DFT results

Q: What does TASK give for C-site B near the boundary between SiO₂ and polar-face 4H-SiC (interface 1: SiO₂ on Si-face 4H-SiC(0001), depth in SiC: 1.3 Å, nearest neighbors of site: 4 Si) (remark: one site in one model; one charge is only metastable; includes a wider rearrangement of the stack; the same calculation in HSE06 missed its lab check)?
A: The trap energy E_T − E_V for the +1/0 transition, with E_V of 4H-SiC is -1.73 eV.